We ran HSE06 on Fe2Bi3SbF16 in Cm and found that its magnetic moment is 0.36 μB per atom.
When the (10-10) surface of Mg2Si in P-62m (18.2 Å film) is calculated with PBEsol, the theoretical band gap is 0.00 eV. Experiment gives bulk Mg2Si (Fm-3m) a band gap of 0.8 eV (approximate value).